Rb2Ga2Se3 in C2/m, (021) surface | r2SCAN+rVV10 | surface energy per unit area: 0.43 J m⁻²
Ni2GaSi3 in C222_1, No. 20 | DFT (r2SCAN) | crystal density: 5.79 g/cm3 | E_compound − E_competing phases: 60 meV/atom | cohesive energy per atom: 4.67 eV/atom | density of states at the Fermi energy: 0.15 per eV per atom
Ni3Nb7O20 in P-1, No. 2 | DFT (r2SCAN) | volume: 11.2 Å³ per atom
Nd5NiBi2 in Pbam, No. 55 | DFT (r2SCAN) | volume: 30.5 Å³ per atom
NiCo2MnNb2O9 in P-3 | r2SCAN+rVV10 | calculated electronic band gap: 0.79 eV
KBaSrYTi4O12 in Imm2 | hybrid DFT (HSE06) | net magnetization: 0.00 μ_B/atom
NiTi11O24 in Cmmm, No. 65 | r2SCAN+U | volume: 10.3 Å³ per atom
Bi2CuO4 (copper bismuth oxide) in P4/ncc, No. 130, (001)-oriented surface | r2SCAN+U+rVV10 | IP: 5.25 eV
Al7Ge13Si4Te8 in P3m1, No. 156 | optB86b-vdW | E_compound − E_competing phases: 41 meV/atom | density of states at the Fermi energy: 0.09 per eV per atom
InAlO3 in C2/m, No. 12 | DFT (r2SCAN) | surface energy weighted by Wulff facet area fractions: 0.97 J m⁻² | proportion of the equilibrium particle surface occupied by the dominant facet type: 48 % | equilibrium crystal shape (ECS) flatness: 2.13 | elongation of the equilibrium morphology: 1.16 | ECS sphericity: 0.79 | ΔE_f (5 nm particle): -2.436 eV/atom
Li3As4O12 in P-1, No. 2 | r2SCAN+rVV10 | shear modulus: 52 GPa | E-modulus: 133 GPa
orthorhombic yttrium nickelate perovskite | DFT (r2SCAN) | elongation of the equilibrium morphology: 1.04 | equilibrium crystal shape (ECS) flatness: 1 | surface energy weighted by Wulff facet area fractions: 1.49 J m⁻² | ΔE_f (5 nm particle): -2.397 eV/atom | ECS sphericity: 0.93
TiInB in P-3m1 | DFT (r2SCAN) | crystal density: 6.43 g/cm3 | E_compound − E_competing phases: 45 meV/atom | cohesive energy per atom: 5.07 eV/atom | density of states at the Fermi energy: 0.30 per eV per atom
MgSiSb2 in I-42d, No. 122 | HSE06 with spin-orbit coupling | calculated electronic band gap: 1.30 eV
In4Se3S3 in I-4m2 | r2SCAN+rVV10 | shear modulus: 17 GPa | E-modulus: 46 GPa
LaCu3Al4O12 in Im-3, No. 204, neutral O vacancy (V_O), O-rich | DFT (r2SCAN) | ΔE_f: 2.81 eV
NaLiSi10O21 in P-1, No. 2 | hybrid DFT (HSE06) | calculated electronic band gap: 6.19 eV
BaIr2O6 in P2_1/m, No. 11 | DFT (r2SCAN) (remark: the magnetic order is undecided) | net magnetization: 0.00 μ_B/atom
KY2Ge2Te2 in R-3m, No. 166 | r2SCAN+rVV10 | net magnetization: 0.00 μ_B/atom
CaFe3Ti4O12 (111) in Im-3, No. 204 | DFT (r2SCAN) (remark: may be polar) | surface energy per unit area: 1.33 J m⁻²
IrAl2 in Fm-3m, No. 225 | DFT (r2SCAN) | compression modulus: 153 GPa
Co2NbAl in P63/mmc, (11-20) surface | DFT (r2SCAN) | work function Φ: 4.73 eV
Mg2VB4 (0001) in R-3m, No. 166 | DFT (r2SCAN) | work function Φ: 4.40 eV
Ni3RuPt2 in C2/m | DFT (r2SCAN) | shear modulus: 111 GPa | E-modulus: 287 GPa
IrOsSbTeS2 (010) in Pca2_1, No. 29 | r2SCAN+rVV10 | surface energy per unit area: 1.26 J m⁻²
NiPt4Te8 in P3m1 | r2SCAN+rVV10 | net magnetization: 0.00 μ_B/atom
BaCuGe in Pnma, (201) surface | DFT (r2SCAN) | work function Φ: 2.40 eV
Hf3TaC4 in C2/m, No. 12 | DFT (r2SCAN) | compression modulus: 270 GPa
Ta2W2O11 in R-3m, No. 166 | hybrid DFT (HSE06) | calculated electronic band gap: 4.33 eV
SrY6ThON7 in P4/mmm, No. 123 | r2SCAN+rVV10 | crystal density: 6.59 g/cm3 | E_compound − E_competing phases: 44 meV/atom | cohesive energy per atom: 6.52 eV/atom | density of states at the Fermi energy: 0.12 per eV per atom
Tc9Al8Ge10 in I4mm | DFT (r2SCAN) | net magnetization: 0.00 μ_B/atom
ScHf3N4 in Pm-3m, No. 221 | DFT (LDA) | formation energy: -2.21 eV/atom